DFT results

BaCaCuS3 [C2/m] | DFT-r2SCAN | abs(C_Q) for Cu 34.6 MHz | highest-frequency Cu NQR line 19.3 MHz